Simulation summary

## LiCaBr3 [P21/m]
G0W0 with spin-orbit coupling results
calculated band gap: 7.39 eV

## Ag24CoSb7O32 [P1]
DFT-r2SCAN results
remark: the magnetic order is undecided
largest atomic moment: 0.84 μB
magnetisation: 0.03 T
lead of parallel spins over the best other order: 1 meV per magnetic atom